{"formula": "interstitial hydrogen in amorphous indium magnesium oxide (In:Mg = 5:1)", "case": "145-atom supercell, sample 2", "xc": "DD-PBE0", "remark": "a learned potential made the glass; the activation energy is too high, to judge by measurements on In-Ga-Zn oxides", "long-range migration barrier from the deepest site (charge +1) [eV]": 1.50}